First-principles data

Al0.67Sc0.33N with 18.8% cation-site Hf doping compensated by 6.25% cation-site vacancies in the layered-hexagonal (h-BN-type) phase, layers held planar, zero pressure, one Al20Sc16Hf9N48 SQS by r²SCAN+rVV10 => ECN(Al) 4.3, d_mean(Al), bond length 1.979 Å, ECN(Sc) 4.7, d_mean(Sc), bond length 2.127 Å, ECN(Hf) 4.7, d_mean(Hf), bond length 2.092 Å
polar orthorhombic (Pca2_1) Hf0.5Zr0.5O2, Al on 6.25% of cation sites, Si on 3.12% of cation sites, compensating O vacancies on 1.56% of O sites, zero pressure, one Zr15Hf14Al2SiO63 SQS by r²SCAN+rVV10 (remark: the polar phase is strongly distorted) => ECN(Al) 5.0, d_mean(Al), bond length 1.890 Å, ECN(Hf) 6.4, d_mean(Hf), bond length 2.117 Å, ECN(Zr) 6.4, d_mean(Zr), bond length 2.133 Å
rock salt Al0.75Sc0.25N with Mg on 2.08% of the cation sites and O on 2.08% of the anion sites, stress-free, one quasi-random Al35Sc12MgN47O cell by r²SCAN+rVV10 => ECN(Al) 5.9, d_mean(Al), bond length 2.055 Å, ECN(Sc) 5.9, d_mean(Sc), bond length 2.151 Å, ECN(Mg) 5.9, d_mean(Mg), bond length 2.124 Å
zinc blende AlN co-doped with 16.7% Mg and 16.7% Hf on the cation sites, zero pressure, one Al32Mg8Hf8N48 SQS by r²SCAN+rVV10 => ECN(Al) 3.9, d_mean(Al), bond length 1.904 Å, ECN(Hf) 4.0, d_mean(Hf), bond length 2.037 Å, ECN(Mg) 4.0, d_mean(Mg), bond length 2.067 Å
Ca and Si co-doped wurtzite AlN (8.33% and 8.33% of cation sites, respectively), (0001) thin film under +3% biaxial strain, one quasirandom Al40Ca4Si4N48 supercell by r²SCAN+rVV10 => ECN(Al) 3.9, d_mean(Al), bond length 1.917 Å, ECN(Ca) 4.1, d_mean(Ca), bond length 2.256 Å, ECN(Si) 3.9, d_mean(Si), bond length 1.804 Å
lanthanum-doped wurtzite AlN (8.33% of cation sites), (0001) thin film under +3% biaxial strain, one quasirandom Al44La4N48 supercell by r²SCAN+rVV10 => ECN(Al) 3.9, d_mean(Al), bond length 1.929 Å, ECN(La) 4.3, d_mean(La), bond length 2.355 Å, ECN(N) 3.7, d_mean(N), bond length 1.935 Å
layered hexagonal (held flat) AlN with Ge on 12.5% of the cation sites and compensating vacancies on 4.17% of the cation sites, stress-free, one quasi-random Al40Ge6N48 cell by r²SCAN+rVV10 => ECN(Al) 4.6, d_mean(Al), bond length 1.938 Å, ECN(Ge) 4.4, d_mean(Ge), bond length 1.908 Å, ECN(N) 4.4, d_mean(N), bond length 1.935 Å
Mg and Si co-doped wurtzite AlN (8.33% and 8.33% of cation sites, respectively), (0001) thin film under -1% biaxial strain, one quasirandom Al40Mg4Si4N48 supercell by r²SCAN+rVV10 => ECN(Al) 3.9, d_mean(Al), bond length 1.876 Å, ECN(Mg) 4.0, d_mean(Mg), bond length 2.012 Å, ECN(Si) 3.9, d_mean(Si), bond length 1.773 Å
gallium-doped wurtzite Al0.67Sc0.33N (8.33% of cation sites), (0001) thin film under +3% biaxial strain, one quasirandom Al28Sc16Ga4N48 supercell by r²SCAN+rVV10 => ECN(Al) 4.0, d_mean(Al), bond length 1.926 Å, ECN(Sc) 4.2, d_mean(Sc), bond length 2.110 Å, ECN(Ga) 3.9, d_mean(Ga), bond length 1.979 Å
AlN:Sc (33.3 cat%), layered hexagonal structure with the layers fixed flat, wz (0001) in-plane lattice, ε∥ = +3%, 1 SQS, Al32Sc16N48 by r²SCAN+rVV10 => ECN(Al) 4.2, d_mean(Al), bond length 1.937 Å, ECN(Sc) 4.7, d_mean(Sc), bond length 2.086 Å, ECN(N) 4.3, d_mean(N), bond length 1.979 Å
layered hexagonal (held flat) Al0.67Sc0.33N with B on 16.7% of the cation sites, clamped to the wurtzite phase's (0001) plane at +3% biaxial strain, one quasi-random Al24Sc16B8N48 cell by r²SCAN+rVV10 => ECN(Al) 3.8, d_mean(Al), bond length 1.915 Å, ECN(Sc) 4.5, d_mean(Sc), bond length 2.112 Å, ECN(B) 2.4, d_mean(B), bond length 1.419 Å
Al-doped, O-deficient anatase TiO2 (4 Al_Ti + 2 V_O in 12 f.u.), lowest-energy configuration found, relaxed to zero stress, space group C2/c by r²SCAN+rVV10 (remark: not checked against measurements) => effective co-ordination number of aluminum 4.8, maximum Al displacement from the ideal position 0.35 Å, maximum O displacement from the ideal position 1.23 Å
ZB Al0.75Sc0.25N containing 4.17% gadolinium (cation basis), zero pressure, one Al34Sc12Gd2N48 SQS by r²SCAN+rVV10 => ECN(Al) 4.0, d_mean(Al), bond length 1.912 Å, ECN(Sc) 4.0, d_mean(Sc), bond length 2.071 Å, ECN(Gd) 4.0, d_mean(Gd), bond length 2.220 Å
yttrium-doped wurtzite AlN (33.3% of cation sites), (0001) thin film under -3% biaxial strain, one quasirandom Al32Y16N48 supercell by r²SCAN+rVV10 => ECN(Al) 3.9, d_mean(Al), bond length 1.902 Å, ECN(Y) 4.0, d_mean(Y), bond length 2.208 Å, ECN(N) 3.4, d_mean(N), bond length 1.945 Å
rock salt-type AlN:Zn,Ti (4.17% Zn, 4.17% Ti, relative to all cations), zero pressure, one Al44Zn2Ti2N48 SQS by r²SCAN+rVV10 => ECN(Al) 6.0, d_mean(Al), bond length 2.022 Å, ECN(Ti) 5.9, d_mean(Ti), bond length 2.045 Å, ECN(Zn) 6.0, d_mean(Zn), bond length 2.123 Å
Mg and Zr co-doped wurtzite AlN (8.33% and 8.33% of cation sites, respectively), (0001) thin film under -1% biaxial strain, one quasirandom Al40Mg4Zr4N48 supercell by r²SCAN+rVV10 => ECN(Al) 4.0, d_mean(Al), bond length 1.888 Å, ECN(Mg) 4.0, d_mean(Mg), bond length 2.043 Å, ECN(Zr) 4.0, d_mean(Zr), bond length 2.048 Å
wurtzite AlN with Sc on 25% of the cation sites, (0001) film at -1% biaxial strain, one quasi-random Al36Sc12N48 cell by r²SCAN+rVV10 => ECN(Al) 4.0, d_mean(Al), bond length 1.894 Å, ECN(Sc) 4.0, d_mean(Sc), bond length 2.062 Å, ECN(N) 3.8, d_mean(N), bond length 1.922 Å
Pca2₁ HfO2 with 12.5% Al on cation sites and compensating vacancies on 3.12% of O sites, dopants filling adjacent cation planes perpendicular to the b axis in turn, no external stress, supercell composition Hf28Al4O62 by r²SCAN+rVV10 => ECN(Al) 4.8, d_mean(Al), bond length 1.865 Å, ECN(Hf) 6.6, d_mean(Hf), bond length 2.121 Å, ECN(O) 3.2, d_mean(O), bond length 2.079 Å
layered hexagonal (held flat) AlN with Y on 16.7% of the cation sites, clamped to the wurtzite phase's (0001) plane at -2% biaxial strain, one quasi-random Al40Y8N48 cell by r²SCAN+rVV10 => ECN(Al) 3.3, d_mean(Al), bond length 1.803 Å, ECN(Y) 4.1, d_mean(Y), bond length 2.161 Å, ECN(N) 3.0, d_mean(N), bond length 1.814 Å
wurtzite Al0.75Sc0.25N with Y on 8.33% of the cation sites, (0001) film at +1% biaxial strain, one quasi-random Al32Sc12Y4N48 cell by r²SCAN+rVV10 => ECN(Al) 4.0, d_mean(Al), bond length 1.917 Å, ECN(Y) 4.1, d_mean(Y), bond length 2.216 Å, ECN(Sc) 4.0, d_mean(Sc), bond length 2.095 Å
layered hexagonal AlN alloyed with Ca and Zr (25% and 25% of the cation sublattice, respectively), flat layers imposed, zero pressure, one Al24Ca12Zr12N48 SQS by r²SCAN+rVV10 => ECN(Al) 4.1, d_mean(Al), bond length 1.977 Å, ECN(Ca) 4.7, d_mean(Ca), bond length 2.310 Å, ECN(Zr) 4.5, d_mean(Zr), bond length 2.121 Å
Ca and Si co-doped wurtzite AlN (12.5% and 12.5% of cation sites, respectively), zero pressure, one Al36Ca6Si6N48 SQS by r²SCAN+rVV10 => ECN(Al) 3.8, d_mean(Al), bond length 1.892 Å, ECN(Si) 3.9, d_mean(Si), bond length 1.780 Å, ECN(Ca) 4.0, d_mean(Ca), bond length 2.237 Å
tetragonal (P42/nmc) ZrO2 with Al on 6.25% of the cation sites, Y on 6.25% of the cation sites and compensating vacancies on 3.12% of the O sites, stress-free, one quasi-random Zr28Al2Y2O62 cell by r²SCAN+rVV10 => ECN(Al) 4.0, d_mean(Al), bond length 1.834 Å, ECN(Zr) 6.7, d_mean(Zr), bond length 2.150 Å, ECN(Y) 7.7, d_mean(Y), bond length 2.330 Å
zinc blende AlN co-doped with 33.3% Mg and 16.7% V on the cation sites, zero pressure, one Al24Mg16V8N48 SQS by r²SCAN+rVV10 => ECN(Al) 3.8, d_mean(Al), bond length 1.890 Å, ECN(V) 3.7, d_mean(V), bond length 1.808 Å, ECN(Mg) 3.8, d_mean(Mg), bond length 2.053 Å